Computed values

Pb2SeTe (space group P4mm), +1% uniaxial strain along [001] by DFT-LDA -> lowest optical phonon at the zone centre (negative if imaginary) -25.55 cm⁻¹
rhombohedral AlGaO3 (space group R3c) by r²SCAN -> lowest optical phonon at the zone centre (negative if imaginary) 196.1 cm⁻¹, mean electronic relative permittivity 3.524, long-wavelength refractive index (mean over directions) 1.877, birefringence (extraordinary less ordinary index) -0.026
tetragonal NiCuAl2 (space group P4/mmm) by GGA-PBE -> lowest optical phonon at the zone centre (negative if imaginary) 145.3 cm⁻¹
trigonal ZrS2 (space group P-3m1) by CHGNet 0.3.0+D3(BJ) (machine-learned potential) -> lowest optical phonon at the zone centre (negative if imaginary) 124.1 cm⁻¹
TaNbTiN3 (space group Amm2) by SevenNet-0 (machine-learned potential) -> lowest optical phonon at the zone centre (negative if imaginary) 103.6 cm⁻¹
orthorhombic SiS2 (space group Ibam) by PBE+D3(BJ) -> lowest optical phonon at the zone centre (negative if imaginary) 84.93 cm⁻¹, mean electronic relative permittivity 4.287, long-wavelength refractive index (mean over directions) 2.071
Cu6Hg3As4S12 (space group R3) by GGA-PBEsol -> lowest optical phonon at the zone centre (negative if imaginary) 37.23 cm⁻¹
SnSiO4 (space group Cmmm), +1.2% biaxial strain in the (010) plane by GGA-PBEsol -> lowest optical phonon at the zone centre (negative if imaginary) 153.6 cm⁻¹